DFT results

manganese sulfide (space group I-4m2, no. 119), ε_biax = -2.25% in the (001) plane | r²SCAN+rVV10 | largest on-site spin moment 4.218 μB [expt.: unstrained MnS (α, Fm-3m): ordered moment 5 μB (for Mn, 4.2 K)]
molybdenum mononitride (space group P6_3/mmc, no. 194) | PET-OMAD-S (machine-learned potential) (remark: doubtful: it includes the strain energy of another functional's geometry) | relative energy vs. the P63mc polymorph 15.58 meV per atom
B1 scandium antimonide | optB88-vdW | density of states within about 0.2 eV of the Fermi energy 0.169 states/eV per atom | ⟨vF⟩ 6.350 10⁵ m/s | G_Hill 38.88 GPa | E_Hill 98.22 GPa | c11 158.4 GPa | c12 24.42 GPa
Ta4NiC3 (space group P6_3/mmc, no. 194) | PBE | largest on-site spin moment 0.000 μB
NiAgCu2 (space group R3m), -2% uniaxial strain along [0001] | PBE | density of states within about 0.2 eV of the Fermi energy 0.565 states/eV per atom | ⟨vF⟩ 5.199 10⁵ m/s | energy difference ΔE with respect to the unstrained lattice 2.990 meV per atom | σ (uniaxial, tension positive) -3.570 GPa
MoReSn2S8 (space group P3m1, no. 156), ε_biax = +3% in the (0001) plane | r²SCAN | density of states within about 0.4 eV of the Fermi energy 0.194 states/eV per atom
Bi3InSe3Te3, atomically thin sheet | LDA | conduction band minimum below the vacuum level 5.19 eV
MoSTe (space group R3m), +1.2% biaxial strain in the (0001) plane | PBE+D3(BJ) | energy difference ΔE with respect to the unstrained lattice 3.536 meV per atom | ⟨σ∥⟩ (tension positive) 2.425 GPa
LiMg (space group P4/mmm, no. 123) | r²SCAN | vL (polycrystal) 6.254 km/s | speed of sound (shear waves, polycrystal) 3.728 km/s | Debye temperature from elastic constants 450.0 K
AlInO3 (space group P6_3/mmc, no. 194) | MACE-MPA-0 (machine-learned potential) | lowest optical-branch frequency at the BZ center (negative for an imaginary mode) 91.36 cm-1
Pb3GeSe4 (space group P4/mmm, no. 123) | LAK | calculated band-gap energy 0.90 eV
Ti5CN4 (space group I4/m) | PW91 | D(EF) 0.381 states/eV per atom
SrAg4AsSb (space group R3m, no. 160), uniaxially strained by -2.4% along [0001], zero transverse strain | PBEsol | average nearest-neighbor distance 2.771 Å | shortest As nearest-neighbour distance 2.643 Å | distance from As to its farthest first-shell neighbor 2.707 Å
CsMnAuF6 (space group Imma) | PBE+U | lattice parameter a 7.664 Å | lattice parameter b 7.957 Å | c-axis length 10.64 Å
Ag2NiSn (space group Fm-3m, no. 225) | PW91 | density of states within about 0.2 eV of the Fermi energy 0.539 states/eV per atom | ⟨vF⟩ 5.975 10⁵ m/s
SrGaGeH (space group P3m1, no. 156), ε_biax = -2% in the (10-10) plane | PBEsol | lowest optical-branch frequency at the BZ center (negative for an imaginary mode) 123.9 cm-1
RuCoNiSi6 (space group Imm2, no. 44), ε_biax = -1% in the (001) plane | PBE | distance from Si to its farthest first-shell neighbor 2.846 Å | out-of-plane strain ε⊥ for the (001) orientation 1.052 %
RuIrO4 (space group P-42_1m, no. 113), ε_biax = -3% in the (110) plane | BLYP | density of states within about 0.4 eV of the Fermi energy 0.467 states/eV per atom
zirconium titanate (space group Pmmn, no. 59) | PBE | me* 0.93 m0
TaNbC2 (space group P-6, no. 174), at p = 4 GPa | PBE | cell volume per atom 12.0 Å³ per atom
M'-type yttrium tantalate, ε_biax = -0.8% in the (001) plane | MACE-MPA-0 (machine-learned potential) | energy difference ΔE with respect to the unstrained lattice 1.113 meV per atom | ⟨σ∥⟩ (tension positive) -1.795 GPa
CaCrTaO5 (space group C2/c) | PBE+U | largest on-site spin moment 2.870 μB
HfVS2Se2, sheet | revPBE | calculated band-gap energy 0.00 eV
Cd2SSe (space group Pm, no. 6) | HSEsol | calculated band-gap energy 1.54 eV